MgCrO3 [Pnma]; r²SCAN+U; Cr 3d orbital occupancy per atom 4.0; occupied Cr 3d band centre relative to the VBM -3.28 eV; O 2p orbital occupancy per atom 5.1; occupied O 2p band centre relative to the VBM -3.27 eV
TaCo4B2 [Cmmm]; r²SCAN; intraband plasma frequency 4.56 eV; rms band velocity at the Fermi level 3.89 ×10⁵ m/s; ρλ 10.8 ×10⁻¹⁶ Ω m²; ωp,min 4.16 eV; maximum plasma energy ħω_p 4.78 eV; figure of merit ρλ along the optimal transport axis 9.34 ×10⁻¹⁶ Ω m²